First-principles data

According to DFT-r2SCAN, the Au-F pair (Au$_{\mathrm{Si}}$–F$_{\mathrm{i}}$) in Si (silicon) (charge -1, C1 but nearly Cs symmetry, local vibrational mode: the only one, mainly a stretch of Si-F) has a harmonic vibrational frequency of 787 cm^-1, a harmonic mode frequency ω (64-site supercell, Brillouin zone sampled at one point) of 782 cm^-1 and a harmonic frequency with one ²⁸Si atom 1.63 Å from the defect's F replaced by ³⁰Si of 778 cm^-1.
According to HSE06 (relaxed in HSE06), nitrogen substituting for oxygen in amorphous InGaZnO$_{4}$ generated with a cooling rate of 3 K/ps (fourfold-coordinated O site, originally 1.96 Å from Zn, 2.02 Å from Ga, 2.19 and 2.26 Å from two In) (remark: a learned potential made the glass; not checked against measurements, and a related check on crystals missed; one site in one model) has a (+1/0) CTL below the CBM of 0.76 eV, a (0/-1) CTL below the CBM of 1.19 eV, a (+1/-1) CTL above the VBM of 1.60 eV, a (+1/0) CTL above the VBM of 1.81 eV and a (0/-1) CTL above the VBM of 1.39 eV.
According to RPBE//r²SCAN+rVV10, initially bare AlN(10-10), after adsorbing 2.2 Cl per nm² (0.93 nm² cell) has a vacuum level shift relative to the unmodified surface, referenced to the electrostatic potential deep in the slab of 0.58 eV.
According to HSE06 on r²SCAN+rVV10 geometries, polar orthorhombic (Pca21) ZrO2 with Er on 6.25% of the cation sites and compensating vacancies on 1.56% of the O sites ((111) film at +2% biaxial strain, one quasi-random Zr30Er2O63 cell) (remark: not checked against measurements; 4f levels left out) has a computed band-gap energy (counting any defect levels) of 4.92 eV.
At the harmonic transition-state theory on rev-vdW-DF2 level, the surface reaction Ti(NH)F$_{2}$_ads → Ti(NH)F_ads + F_ads on TiN(100), N/Ti termination (remark: this method missed its lab check on barriers) shows a lg(k$_{fwd}$/s⁻¹) at 200 °C of -5.9, a lg(k$_{fwd}$/s⁻¹) at 300 °C of -2.7, a lg(k$_{fwd}$/s⁻¹) at 400 °C of -0.4 and a log10 of the reverse rate constant in s⁻¹ at 300 °C, per site at unit coverages of 5.2.
At the HSE06 on r²SCAN geometries level, Ge in Fd-3m (under a constant hydrostatic tension of 2 GPa, in shear on (111) along [11-2], other stresses relaxed, stress and strain counted from the hydrostatic state) (remark: on a coarse k-mesh that may miss the band edges) shows a band gap at the r2SCAN maximum stress of 0.00 eV.
According to DD-PBE0, nitrogen incorporated in place of oxygen in an amorphous Ga-Zn-O network (Ga-to-Zn ratio of 2 to 1) (O site with O–Ga bonds of 1.89, 1.93 and 1.96 Å before defect formation, ε$_{F}$ at the CBM, μ = ½E(N$_{2}$) and ½E(O$_{2}$)) (remark: a learned potential made the glass; not checked against measurements, and a related check on crystals missed; a single hole may be bound too weakly; one site in one model) has a formation energy in charge state 0 of 4.69 eV.
According to DFT-r2SCAN, the intrinsic stacking fault (ISF) on (111) in BN (boron nitride) in F$\bar{4}$3m (hole concentration 10×10²⁰ cm⁻³) (remark: not checked against measurements) has a planar fault energy of 202 mJ/m².